Computed values

HSE06+D3(BJ)//r2SCAN+rVV10 gives a supported Al_4 cluster on a single layer of MoS₂ (lowest-energy isomer identified, without surface reaction) (remark: the same calculation in r2SCAN+rVV10 missed its lab check; the program warned about an electronic state) a cluster binding energy per atom vs. separated adatoms on the surface (positive = bound) of 0.51 eV. RPBE gives a 6-atom Ni cluster on bare Ti-terminated TiN(111) (lowest-energy isomer identified, without surface reaction) (remark: the same calculation in r2SCAN+rVV10 missed its lab check; the program warned about an electronic state; the slab's magnetism may be an artefact) a cluster binding energy per atom vs. separated adatoms on the surface (positive = bound) of 0.27 eV and an E_(N−1) + E1 − EN (adsorbed clusters and isolated adatom) of 0.53 eV.